DFT results

formula	symmetry	case	theory	result
TaZr2Ru4Ge2Si2	Immm, no. 71	-	BLYP	electronic density of states near the Fermi level (within about 0.4 eV) 0.569 states/eV per atom
C4N5S3	P-1, no. 2	+2% [010] uniaxial strain	r²SCAN+D3(BJ)	electronic density of states near the Fermi level (within about 0.4 eV) 0.182 states/eV per atom
Ca8Ni3Pb	Pm, no. 6	-	r²SCAN	electronic density of states near the Fermi level (within about 0.4 eV) 0.802 states/eV per atom
KUCuS3	Cmcm, no. 63	+1.5% [001] uniaxial strain	PBEsol+SOC	electronic density of states near the Fermi level (within about 0.4 eV) 0.847 states/eV per atom; highest spin magnetic moment among all atomic sites 1.637 μB; maximum absolute local orbital moment 2.276 μB